Calculated properties

Compound  Symmetry  Method  Remark  Alloy formation enthalpy from the Fm-3m parent compounds NbC and WC [meV atom⁻¹]
C₂NbW  P4/mmm  DFT-r2SCAN  doubtful: it includes the strain energy of another functional's geometry  -13.69